Simulation summary

- intermetallic NbAl3 (I4/mmm), bound N–vacancy pair, with the vacancy on the Al site,, the lowest of the inequivalent Al sites: r²SCAN+rVV10 on rescaled r²SCAN geometries (remark: not checked against measurements) log10 of the vacancy concentration per host atom required to trap 50% of the N at 100 °C -19.3, log10 of the vacancy concentration per host atom required to trap 50% of the N at 400 °C -11.1, log10 of the vacancy concentration per host atom required to trap 50% of the N at 800 °C -7.3
- wurtzite GaN, As-Mn pair (As_{N}–Mn_{Ga}), charge +2, spin 1, about C3v symmetry, nucleus: As with 1 Mn at 2.23 Å and 3 Ga at 2.32 Å, part of the defect, 2.23 Å from the atom with the most spin: DFT-HSE06 (remark: the isotropic part lacks core polarization; in a test radical the isotropic part was over 25% off the all-electron value) A_iso(⁷⁵As) -18.4 MHz, ⁷⁵As anisotropic hyperfine constant b (A∥ = a + 2b) -28.3 MHz
- a shorted capacitor of wurtzite ZnO (0001) between Ti-ended TiN(111) electrodes, 8 cation planes thick, rock-salt TiN strained to fit the film, single domain, at the interface that the polarization points away from: r²SCAN+rVV10 (remark: not checked against measurements; an interface reacted; the film reconstructed here) out-of-plane separation Δz between the film's outermost cations and the electrode's terminating plane 2.48 Å, electrode rumpling (first atomic layer) 0.07 Å, electrode Bader charge (half nearest the interface) 9.63 e/nm², mean Bader charge q_Bader of the film's outermost O -1.32 e, max. height of film O above the film's terminating cation layer 1.15 Å
- clean Mo(110), band of the symmetric C-H stretch of CH3 bonded to Si (one mode per cell) at the reacting site before the step F* + SiMe3* → SiMe3F (earlier: SiMe3F dissociates at its bond to F), 1.1 nm² cell: DFT-PBEsol mean bond distance of the stretching bonds 1.104 Å